{"formula": "rhombohedral Ba2BiTaO6", "case": "Si(Bi) defect, 1 in 4", "xc": "HSE06@PBE", "theoretical gap between filled and empty levels [eV]": 1.952}